Simulation summary

* MgZn$_{2}$GaN$_{3}$ in R3m, no. 160: r2SCAN, under hydrostatic pressure bulk modulus from hydrostatic compression 151 GPa
* beta-Ge3N4 in P63/m: r2SCAN, under hydrostatic pressure bulk modulus from hydrostatic compression 199 GPa
* TiCrB3 in Cmcm: r2SCAN, under hydrostatic pressure bulk modulus from hydrostatic compression 201 GPa